First-principles data

Task: estimate the r²SCAN result for tetragonal U2Co2Sn (space group #127).
Answer: permittivity at 633 nm (ε1) 1.6 and permittivity at 633 nm (ε2) 28

Task: estimate the r²SCAN result for rhombohedral Ba2Mg12In5 (space group #166).
Answer: permittivity at 633 nm (ε1) -19 and permittivity at 633 nm (ε2) 23

Task: estimate the r²SCAN result for V6AuSn (space group Pm-3).
Answer: permittivity at 633 nm (ε1) 4.7 and permittivity at 633 nm (ε2) 27

Q: What does r²SCAN give for orthorhombic Y2In3Sn (space group #25)?
A: The permittivity at 633 nm (ε1) is -9.4 and the permittivity at 633 nm (ε2) is 26.

Task: estimate the r²SCAN result for orthorhombic Zr3GeC (space group #63).
Answer: permittivity at 633 nm (ε1) 5.6 and permittivity at 633 nm (ε2) 15

Q: What does r²SCAN give for tetragonal YCrMnSi2 (space group #119)?
A: The permittivity at 633 nm (ε1) is 9.5 and the permittivity at 633 nm (ε2) is 21.

Task: estimate the r²SCAN result for PdAuBi2 (space group P-3m1).
Answer: permittivity at 633 nm (ε1) -14 and permittivity at 633 nm (ε2) 18

Task: estimate the r²SCAN result for tetragonal Ti2FePt (space group #123).
Answer: permittivity at 633 nm (ε1) -1.0 and permittivity at 633 nm (ε2) 19